DFT results

crystal	symmetry	case	theory	result
scandium titanium oxide (Sc₄Ti₃O₁₂)	P1	holes	r2SCAN with spin–orbit coupling	absolute Seebeck coefficient S(T = 900 K) at doping level N = 1e+18 cm⁻³ 828 μV/K; absolute Seebeck coefficient S(T = 900 K) at doping level N = 1e+19 cm⁻³ 630 μV/K; absolute Seebeck coefficient S(T = 900 K) at doping level N = 1e+20 cm⁻³ 432 μV/K; absolute Seebeck coefficient S(T = 900 K) at doping level N = 1e+21 cm⁻³ 234 μV/K
Ni2W(CN)8	I4/mcm	-	r2SCAN meta-GGA	phonon cut-off frequency ν_max 2261 cm^-1; mean phonon frequency 609 cm^-1; ΘD from the first moment of the phonon DOS 1168 K; largest phonon band gap 1605 cm^-1; zero-point energy (ZPE) 113.2 meV/atom; constant-volume specific heat (Cv, 298 K) 0.623 J/g·K